[PET-OMat-S (machine-learned potential)] RuNi₂AgAl₄ [R3̄m], neutral vacancy on the Ni sublattice (V_{Ni}), 32-atom cell, μi = μi(pure element): ΔEf = 1.3 eV
[GFN1-xTB (tight binding)] zincblende aluminum phosphide: atomic volume = 21 Å³ per atom
[PBEsol] calcium sulfate [Pmn2₁], neutral vacancy on the S sublattice (V_{S}), 24-atom cell, μi = μi(pure element): ΔEf = 14.0 eV
[MACE-MPA-0 (machine-learned potential)] ordered Si₀.₅Ge₀.₃₇₅Sn₀.₁₂₅ [P3m1], In atom occupying a Sn lattice site (In_{Sn}), site fraction 1/4: substitution energy = 0.4 eV
[PBE0@PBE] hafnium silicate(010) slab [Cmmm], t_film = 6.5 Å: calculated electronic band gap = 4.7 eV; vs lab value: bulk HfSiO4 (amorphous): band gap 6.0 eV
[PBEsol] MnCoNi₆ [P4/mmm], neutral Mn antisite on the Ni site (Mn_{Ni}) (next to 4 Mn and 8 Ni), 32-atom cell, μi = μi(pure element): ΔEf = 0.7 eV
[r2SCAN] LaYAl2O6 [R32], neutral Y vacancy, 40-atom cell, from the pure elements: ΔEf = 13.1 eV
[PBEsol] ordered AlSb₀.₇₅As₀.₂₅ [P4̄3m], Te atom occupying a Sb lattice site (Te_{Sb}), site fraction 1/12: lattice constant a = 6.053 Å, mean dopant-site bond length (CN = 4) = 2.737 Å, ΔV/V (per-atom volumes) = 0.322 %
[HSE06@PBE] HfSSe [C2/m], two-dimensional structure, 3-layer: ionization energy = 6.1 eV
[rev-vdW-DF2] HfNbS4 [P-3m1], neutral S vacancy (next to 3 Hf), 24-atom cell, from the pure elements: ΔEf = 4.2 eV
[PBEsol] Sn₇PbS₂Se₂Te₄ [P1]: ΔH_mix relative to Pb₄SSeTe₂ (C2/m) and Sn₄SSeTe₂ (C2/m) = 1.359 meV atom⁻¹
[PET-MAD-S 1.6 (machine-learned potential)] SnGeS2Te2, sheet: E_form = -0.1 eV per atom
[PBE] zincite (zinc oxide), (112̄0) face, t_film = 4.9 Å: calculated electronic band gap = 1.6 eV; vs lab value: bulk ZnO (adamantine, P63mc): band gap 3.3 eV (300 K)
[PBE] ordered Sn₀.₅Si₀.₅O₂ [I4₁/amd], neutral vacancy on the Sn sublattice (V_{Sn}), 36-atom cell, μi = μi(pure element): ΔEf = 11.0 eV
[LDA] alpha-Ga2O3 [R-3c], (0001) surface, 6.7 Å film: ionization energy = 7.3 eV
[MACE-MPA-0 (machine-learned potential)] Mo₃CP₂(101̄0) slab [R32], t_film = 9.4 Å: surface energy per unit area = 2.1 J m-2